At the isotropic Eliashberg theory in PBEsol level, NaGaSi (space group P4/nmm) shows a Tc (isotropic Migdal–Eliashberg) of 0.3 K. At the r2SCAN+rVV10 level, Ba5H2O2I4 (space group No. 40) shows a computed band gap of 3.56 eV.